With r2SCAN+rVV10, we obtain for In2SiSe5 (P-1) a net magnetic moment of 0.00 μB per atom.
With DFT (r2SCAN), we obtain for Zr5CaC3 (P21/m) (remark: the magnetic order is undecided) a net magnetic moment of 0.01 μB per atom.